Simulation summary

## rhombohedral PbCdSTe in No. 160
GGA-PBEsol results
remark: doubtful: it includes the strain energy of another functional's geometry
formation energy: -0.4 eV atom⁻¹

## CaBe2As2 in P-3m1, (11-20) surface, 3.9 Å film
r2SCAN meta-GGA results
surface formation energy: 0.6 J/m²

## MgCd3O4 in P-43m
DFT-LDA results
calculated band gap: 0.3 eV

## monoclinic InGa5P3Sb3 in No. 8
SevenNet-l3i5 (machine-learned potential) results
formation energy: -0.2 eV atom⁻¹

## α-Sc(10-10) surface, 11.5 Å thick film
GGA-PBE results
work function Φ: 3.5 eV
measured: Sc (hcp, P63/mmc): work function 3.5 eV

## Ag4Cu4ZnCd3 in Pmm2
GGA-PBEsol results
formation energy: 0.1 eV atom⁻¹

## SrBaNb2O6 in P4/mmm, F substituting for O (site 2 of 2), 8.33% F
DFT-LDA results
unit cell dimension a: 5.696 angstrom
c-axis lattice parameter: 4.056 angstrom
avg. dopant–NN distance (2 neighbors): 2.125 angstrom
per-atom volume change ΔV/V0: 1.203 %

## V2AlB2 in Cmmm
GGA-PBEsol results
D(E) averaged from about 0.4 eV below to about 0.4 eV above EF: 0.830 states/eV per atom
DOS spin polarization near EF: 0.43 %
largest on-site spin moment: 0.331 μ_B

## tetragonal Cd3PbS2Se2 in No. 139
GGA-PBEsol results
calculated band gap: 0.0 eV

## trigonal InAl5N6 in No. 156, C substituting for N (site 4 of 6), 1 out of 24
r2SCAN meta-GGA results
remark: doubtful: the moment doesn't fit the electron count, so bands are partly filled on this k-mesh
calculated widest band gap in the vicinity of the Fermi level: 1.725 eV
calculated energy gap between occupied and unoccupied states: 0.000 eV

## monoclinic YTaS6 in No. 6
r2SCAN+D3(BJ) results
average S nearest-neighbor distance: 2.226 angstrom

## rhombohedral RuCuAl4(11-20) surface in No. 166, 6.2 Å thick film
GGA-PBEsol results
remark: doubtful: it includes the strain energy of another functional's geometry
surface formation energy: 1.5 J/m²